Task: estimate the r2SCAN+rVV10 result for the (311) surface of NaCl-type GaTe.
Answer: surface energy 0.5 J/m2